Simulation summary

According to PET-OMat-S (machine-learned potential), CoNiAu2Sn4 (P2/m) (+1% (100) biaxial strain) has a strain-induced change in total energy of 1.865 meV per atom and a mean in-plane stress (negative in compression) of 1.465 GPa.
According to GFN1-xTB (tight binding), InGa2AlAs4 (R3m) (-1% uniaxial strain along [0001]) has a strain-induced change in total energy of 0.572 meV per atom and a tension-positive uniaxial stress of -0.814 GPa.
At the PBE+D3(BJ) level, Hf2S3Se (P3m1) (-3% biaxial strain in the (0001) plane) shows a strain-induced change in total energy of 23.06 meV per atom and a mean in-plane stress (negative in compression) of -5.421 GPa.
At the MACE-MPA-0 (machine-learned potential) level, ordered ScGa0.5Al0.5O3 (R3) (biaxially strained by +3% in the (0001) plane, cell otherwise fixed) shows a strain-induced change in total energy of 26.22 meV per atom and a mean in-plane stress (negative in compression) of 12.42 GPa.
At the r²SCAN level, ordered Sn0.1Si0.4Ge0.5 (Cm) (ε_[001] = -1%, uniaxial) shows a strain-induced change in total energy of 1.251 meV per atom and a tension-positive uniaxial stress of -1.644 GPa.
At the GFN1-xTB (tight binding) level, ordered In0.5Ga0.5P (P3m1) (ε_[11-20] = +3%, uniaxial) shows a strain-induced change in total energy of 5.625 meV per atom and a tension-positive uniaxial stress of 2.488 GPa.
At the GGA-PBE level, TaMo5 (Cmmm) (-1% (001) biaxial strain) shows a strain-induced change in total energy of 5.341 meV per atom and a mean in-plane stress (negative in compression) of -5.128 GPa.
At the MACE-MPA-0 (machine-learned potential) level, EuCaMn4P4 (P2/m) (+1.6% (001) biaxial strain) shows a strain-induced change in total energy of 3.961 meV per atom and a mean in-plane stress (negative in compression) of 2.242 GPa.
According to PET-MAD-S 1.6+D3(BJ) (machine-learned potential), 1T-SnSSe (-1.5% (0001) biaxial strain) has a strain-induced change in total energy of 5.239 meV per atom and a mean in-plane stress (negative in compression) of -2.352 GPa.
According to MACE-MPA-0 (machine-learned potential), Zr4Co7Ge6 (Im-3m) (+1% axial strain along [001] at fixed cross-section) has a strain-induced change in total energy of 1.178 meV per atom and a tension-positive uniaxial stress of 2.571 GPa.
At the MACE-MPA-0+D3(BJ) (machine-learned potential) level, Mg5ZnO6 (P31m) (under +2.25% shear between [11-20] and [0001]) shows a strain-induced change in total energy of 0.933 meV per atom and a shearing stress (τ) of 1.122 GPa.
At the GGA-PBEsol level, ordered InGa0.5Al0.5O3 (R3) (under +3% shear between [11-20] and [1-100]) shows a strain-induced change in total energy of 2.769 meV per atom and a shearing stress (τ) of 2.717 GPa.
According to GFN1-xTB (tight binding), ordered In0.5Ga0.5N (Pmc2_1) (ε_[010] = +0.75%, uniaxial) has a strain-induced change in total energy of 0.270 meV per atom and a tension-positive uniaxial stress of 0.782 GPa.
According to ADP (force field), TaCu (C2/m) (-1.5% uniaxial strain along [100]) (remark: doubtful: it relaxed to a cell whose proportions differ from the given one's by over 8%) has a strain-induced change in total energy of 0.598 meV per atom and a tension-positive uniaxial stress of -0.556 GPa.
At the MACE-MPA-0+D3(BJ) (machine-learned potential) level, YSc2N3 (C2/m) (+1.5% biaxial strain in the (001) plane, other dimensions held) shows a strain-induced change in total energy of 8.066 meV per atom and a mean in-plane stress (negative in compression) of 6.834 GPa.
At the GFN1-xTB (tight binding) level, nevskite (bismuth monoselenide) (+1% (0001) biaxial strain) shows a strain-induced change in total energy of 1.169 meV per atom and a mean in-plane stress (negative in compression) of 0.708 GPa.